With SevenNet-0 (machine-learned potential), we obtain for CdGa5P4 in R3m a G_VRH of 21.23 GPa, a modulus of elasticity (Hill average) of 56.55 GPa, an elastic stiffness c11 of 86.01 GPa, an elastic stiffness c12 of 40.95 GPa, an elastic stiffness c13 of 38.13 GPa and an elastic stiffness c33 of 98.11 GPa. Calculations on ScGa4AlN6 in Cm with PBE yield a bulk elastic modulus of 168 GPa. With PBE, we obtain for Ba2SrPbO in P4/mmm (ε_biax = +1.2% in the (001) plane) a strain component in the direction normal to (001) of -1.110 %. Calculations on ZrWSiN in R3m with LDA yield a formation enthalpy of -0.67 eV atom⁻¹. Calculations on YTaO4 in P-4m2 with MACE-MPA-0 (machine-learned potential) yield a lowest Γ-point phonon frequency excluding acoustic modes (imaginary reported as negative) of -146.7 cm⁻¹. Calculations on ordered CGe2.5Si2.5 in Pm with GFN1-xTB (tight binding) (remark: doubtful: it relaxed to a cell whose proportions differ from the given one's by over 8%) yield a volume of 19.6 A^3/atom. Calculations on SrMn3V4O12 in Im-3 with PBE yield a formation enthalpy of -2.20 eV atom⁻¹. Calculations on Cs2Se3 in Cmc21 (fixed Cs2Te3 cell) with HSE06@PBE yield a theoretical minimum direct band gap of 1.745 eV.